Simulation summary

- In7AlN6Sb2 in Pm: DFT-PBEsol mean atomic volume 18.9 Å^3/atom
- PtPdSi2 in Pmc2_1: DFT-r2SCAN mean atomic volume 15.0 Å^3/atom
- Sr2RuTaO6 in P4/mmm, -0.8% biaxial strain parallel to (001): DFT-PBEsol net magnetization 0.10 μB/atom
- Sr2ZrVO6 in P4/mmm, +1.5% biaxial strain parallel to (001): DFT-PBE density of states at the Fermi energy 0.261 states/eV per atom, spin polarization P close to the Fermi level 100 %, maximum spin magnetic moment on a single atom 0.772 μ_B, strain energy E_s 5.962 meV atom⁻¹, average in-plane stress (tensile positive) 4.811 GPa
- ordered Sn0.5Ge0.5Se0.5Te0.5 in Pmc2_1, +1% biaxial strain parallel to (100): HSE03 theoretical band gap E_g 0.64 eV
- PbCuPF in P4/mmm: DFT-r2SCAN elastic-constant Debye temperature T_D 266.1 K
- CdZn2In2O6 in R3m, +1.6% biaxial strain parallel to (11-20), zero out-of-plane strain: DFT-PBE hole eff. mass (directional harmonic avg.) 1.008 m_0
- ordered PdNiSi0.5Ge1.5 in Pm, -3% biaxial strain parallel to (001): DFT-PBEsol density of states within about 0.2 eV of the Fermi energy 0.326 states/eV per atom, strain energy E_s 17.95 meV atom⁻¹, average in-plane stress (tensile positive) -6.736 GPa